First-principles data

LAK + Landauer transport predicts that silicon at the symmetric [1-10] tilt boundary Σ3 (112) of fcc rhodium (substitutional (Rh replaced), solute loading 5.65 atoms per nm²) (remark: the same calculation in r2SCAN missed its lab check on pure metals' clean boundaries; the solute changed the boundary's structure; may not be converged) has a Δγ<sub>GB</sub> (specific resistance change from the clean GB) of 0.23 fΩ m², a RA of 0.577 fΩ m², an average probability of electron reflection of 57.4 % and a Landauer–Büttiker conductance per unit area of 0.9942 ×10¹⁵ S/m².